Computed values

When a Si atom (in SiH3; bonded to 3 H, and to O of the surface) of reacted SiH4 (split into SiH3 (on O) and H (on Ga)) on bare β-Ga2O3(010) (coverage 0.73 per nm²) is calculated with r2SCAN ΔSCF on r2SCAN+rVV10 geometries (remark: its lab check passed, but had no case like this; the surface is metastable, as it has a lower form; other products may be lower), the E_B(Si 2p3/2) (adsorbate-free surface E_vac = 0, calibrated to one experimental line) is 107.13 eV.